First-principles data

We ran PBE0-D3(BJ)//ωB97X-D3(BJ) on the gas-phase dissociative ionization e⁻ + SbI3 → SbI2 + I⁺ + 2 e⁻ (remark: not checked against measurements) and found that its thermochemical threshold E$_{th}$(0 K) is 12.46 eV.
When the gas-phase dissociative ionization e⁻ + OtBu → Me2CO + CH3⁺ + 2 e⁻ (parent molecule: tert-butoxyl radical) is calculated with PBE0-D3(BJ)//ωB97X-D3(BJ) (remark: not checked against measurements), the thermochemical threshold E$_{th}$(0 K) is 10.18 eV.
When the gas-phase ion-pair formation e⁻ + AsH2(OEt) → AsH(OEt)⁺ + H⁻ + e⁻ is calculated with ωB97M-V//ωB97X-D3(BJ) (remark: not checked against measurements), the thermochemical threshold E$_{th}$(0 K) is 9.96 eV.
We ran B2GP-PLYP-D3(BJ)//ωB97X-D3(BJ) on the gas-phase dissociative ionization e⁻ + Ru(cod)(CO) → Ru(cod)⁺ + CO + 2 e⁻ (cod: 1,5-cyclooctadiene) (remark: not checked against measurements) and found that its thermochemical threshold E$_{th}$(0 K) is 8.26 eV.